Within PET-OMAD-S (machine-learned potential), Al6AsN5 (space group P31m) is found to have a transverse speed of sound in a polycrystal of 4.996 km/s and an elastic Debye temperature of 723.7 K. A neutral missing S atom (V<sub>S</sub>) (next to 3 Sn) in SnPt<sub>2</sub>S<sub>2</sub>Se<sub>4</sub> (space group #156) (supercell size: 36 atoms, reference: pure elements) was studied in rVV10, where its formation energy equals 1.43 eV. Within DFT (r2SCAN), Hf<sub>2</sub>Zr<sub>3</sub>N<sub>5</sub> (space group #139) is found to have a lattice constant a of 3.226 Å, a lattice constant c of 22.81 Å, a density of 9.803 g/cm³, a mean distance to the nearest neighbour of 2.261 Å and a shortest distance between two atoms of 2.242 Å. Within DFT (PBEsol), an isolated sheet of Hf<sub>2</sub>ZrS<sub>2</sub>Se<sub>4</sub> is found to have an ionization energy of 5.66 eV. Within hybrid DFT (HSE06), NbAu<sub>2</sub> (space group #139) is found to have a density of states within about 0.4 eV of the Fermi level of 0.569 states/eV per atom. HfCuZn (space group #187) was studied in TASK, where its density of states within about 0.2 eV of the Fermi level equals 0.616 states/eV per atom and its mean Fermi velocity equals 5.408 10⁵ m/s. Within PBEsol+U, Ba<sub>6</sub>Ni<sub>2</sub>S<sub>7</sub>O (space group #5) is found to have a largest spin moment on one atom of 1.376 μB. Within MS1, a neutral In antisite on the As site (In<sub>As</sub>) (next to 4 Ga) in In<sub>4</sub>Ga<sub>2</sub>P<sub>3</sub>As<sub>3</sub> (space group #115) (supercell size: 24 atoms, reference: pure elements) (remark: doubtful: it includes the strain energy of another functional's geometry) is found to have a formation energy of 2.44 eV. MnCoPt<sub>2</sub>Ni<sub>2</sub> (space group #10) was studied in DFT (PBEsol), where its longitudinal speed of sound in a polycrystal equals 4.893 km/s, its transverse speed of sound in a polycrystal equals 2.605 km/s and its elastic Debye temperature equals 374.1 K. Ti<sub>6</sub>PtSn (space group #200) was studied in DFT (PBEsol), where its density of states within about 0.4 eV of the Fermi level equals 1.169 states/eV per atom. The (11-20) surface plane of RbMoTeO<sub>6</sub> (space group #149) (10.7-Å-thick slab) was studied in DFT (LDA), where its computed band gap equals 2.42 eV. Within WC, ScU<sub>3</sub>Co<sub>6</sub>Ge<sub>2</sub> (space group #156) is found to have a magnetic moment of 0.00 μB per atom. Within r2SCAN+rVV10, a neutral missing Pt atom (V<sub>Pt</sub>) (site 1 of 4) in Pt<sub>4</sub>S<sub>5</sub>Te<sub>3</sub> (space group #6) (24-atom simulation cell) is found to have a density of states within about 0.4 eV of the Fermi level of 0.334 states/eV per atom. Au incorporated on the Mg sublattice (Au<sub>Mg</sub>) in MgCdSSe (space group #123) (on 1 of 8 sublattice sites) was studied in DFT (r2SCAN) (remark: doubtful: it includes the strain energy of another functional's geometry), where its substitution energy equals 4.12 eV. Within DFT (r2SCAN), the (110) surface plane of Pt<sub>5</sub>Ag (space group #123) (5.9-Å-thick slab) is found to have a work function of 5.43 eV. Within DFT (r2SCAN), NiPd<sub>5</sub>InSn (space group #38) is found to have a formation energy of -0.39 eV per atom.